formula  space group  method  clamped-ion dielectric permittivity ε(∞)
K2TeI2Cl4  #12  DFT-r2SCAN  3.73